Simulation summary

Calculations on tetragonal PtS(101)/rhombohedral Al$_{2}$O$_{3}$(01-12) with r2SCAN+rVV10 with HSE06 band edges yield a barrier height for holes going from PtS to Al$_{2}$O$_{3}$ of 2.57 eV and a barrier height for electrons going from Al$_{2}$O$_{3}$ to PtS of -4.06 eV.
With DFT-r2SCAN, we obtain for the Al$_{3}$Ti/a-SiO$_{2}$ interface (remark: a learned potential made the glass) a Φ$_{m}$,eff of 3.87 eV, an electrode work function (WF) after interface cleavage of 4.08 eV and an unrelaxed work of separation of 0.797 J/m^2.
With r2SCAN+rVV10, we obtain for hexagonal MgB$_{2}$(10-11)/tetragonal Sr$_{2}$Nb$_{5}$O$_{9}$(001) an ideal work of separation of 1.47 J/m^2, a smallest cross-interface atomic separation of 1.56 Å and a contact potential of 0.633 eV.
Calculations on α-Al(100)/orthorhombic Cu$_{3}$Sn(001) with r2SCAN+rVV10 yield an ideal work of separation of 1.79 J/m^2, a smallest cross-interface atomic separation of 2.54 Å and a contact potential of -0.324 eV.
With r2SCAN+rVV10, we obtain for L12 VIr$_{3}$(110)/cubic InSb(110) (remark: this method failed a lab check: work of separation) an ideal work of separation of 3.06 J/m^2.
With r2SCAN+rVV10 with HSE06 band edges, we obtain for Im-3m Ta(110) on Cmcm Ta3N5(001) (remark: this method failed a lab check: a barrier's change between two metals on one substrate) a φ$_{Bn}$ of 0.00337 eV and a φ$_{Bp}$ of 2.23 eV.
Calculations on In$_{0.5}$Ga$_{0.5}$P/In$_{0.375}$Al$_{0.625}$As$_{0.4375}$P$_{0.5625}$, pseudomorphic on GaAs(001) with HSE06 + spin-orbit coupling yield a barrier height for electrons going from In$_{0.5}$Ga$_{0.5}$P to In$_{0.375}$Al$_{0.625}$As$_{0.4375}$P$_{0.5625}$ of 0.0175 eV, a barrier height for holes going from In$_{0.5}$Ga$_{0.5}$P to In$_{0.375}$Al$_{0.625}$As$_{0.4375}$P$_{0.5625}$ of 0.0413 eV, a calculated energy gap of In$_{0.5}$Ga$_{0.5}$P of 1.94 eV and a calculated energy gap of In$_{0.375}$Al$_{0.625}$As$_{0.4375}$P$_{0.5625}$ of 2.00 eV.
With DFT-r2SCAN, we obtain for the Ti-Ni-Zn compound Ti$_{3}$Ni$_{2}$Zn$_{3}$ [P-62m, No. 189] a G of 57 GPa and an elastic modulus of 150 GPa.